monoclinic CsRb<sub>3</sub>Pb<sub>4</sub>Br<sub>12</sub> in Pm, monoclinic / r²SCAN+rVV10 (remark: doubtful: it includes the strain energy of another functional's geometry) / formation enthalpy: -1.7 eV per atom